Simulation summary

Formula & Symmetry & Theory & ε$_1$ at 633 nm & ε″(633 nm) \\
\hline
Cu$_2$GeO$_3$ & Imm2, #44 & r2SCAN meta-GGA & 5.6 & 1.6 \\
CaSnS$_2$F & P4/nmm, #129 & r2SCAN+rVV10 & 2.9 & 1.8 \\
MgAu$_5$Zn$_4$ & P4/mmm, #123 & r2SCAN meta-GGA & -18 & 16 \\
CaLaIr$_4$Si$_4$ & P4/mmm, #123 & r2SCAN meta-GGA & 3.2 & 15 \\
Pd4Pt5Zn2 & C2/m & r2SCAN meta-GGA & -14 & 21 \\
Sc3Ir2In3 & P-62m & r2SCAN meta-GGA & -2.7 & 20 \\
HfSbS & C2/m & r2SCAN meta-GGA & 5.6 & 16 \\
Mg$_2$NiCu$_4$Zn & P4/mmm, #123 & r2SCAN meta-GGA & -16 & 14 \\
NiCu$_6$Zn$_{12}$ & R-3, #148 & r2SCAN meta-GGA & -16 & 33 \\
Mg$_6$AuZn & I4/mmm, #139 & r2SCAN meta-GGA & -30 & 14 \\
Mg$_2$Pt & I4/mcm, #140 & r2SCAN meta-GGA & -7.8 & 8.4 \\
SrIr2Al10 & Cmcm & r2SCAN meta-GGA & 7.6 & 36 \\
NbMn & Pm-3m, #221 & r2SCAN meta-GGA & 19 & 49 \\
Ca$_3$Pd$_2$Zn$_4$ & C2/m, #12 & r2SCAN meta-GGA & -12 & 12 \\
Sc2RhB6 & Pbam & r2SCAN meta-GGA & 9.1 & 17 \\
YRh2GaGe & I4mm & r2SCAN meta-GGA & -3.5 & 18 \\
Pd$_6$SnSbTe & I4mm, #107 & r2SCAN meta-GGA & -11 & 20 \\
Ba3Cu4Al2 & C2/m & r2SCAN meta-GGA & -5.6 & 12 \\
BaCuTe$_2$Se$_4$ & I-42m, #121 & r2SCAN+rVV10 & -0.12 & 6.0 \\
La$_2$Pt$_3$Ge$_4$Si & P-4m2, #115 & r2SCAN meta-GGA & -1.8 & 20 \\
La$_2$Zn$_4$In$_3$Al & P-4m2, #115 & r2SCAN meta-GGA & -1.9 & 25 \\
Ti$_4$IrPd & P4/mmm, #123 & r2SCAN meta-GGA & 3.1 & 30 \\
Pd$_2$Au$_6$Bi & C2/m, #12 & r2SCAN meta-GGA & -8.7 & 16 \\
Cu2Ag5Au4 & P2/m & r2SCAN meta-GGA & -13 & 7.7 \\